Computed values

According to r2SCAN + Landauer transport, C solute at the Σ9 (221)[1-10] STGB in bcc Mo (at interstitial sites, 1.12 atoms nm⁻² of solute) (remark: this method missed its lab check on pure metals' clean boundaries; may not be converged) has an excess specific resistance relative to the clean boundary of -0.016 fΩ m², an AR of 0.878 fΩ m², a 1 − T̄ (T̄ = mean electron transmission probability) of 51.2 % and a Landauer–Büttiker conductance per unit area of 0.5836 ×10¹⁵ S/m².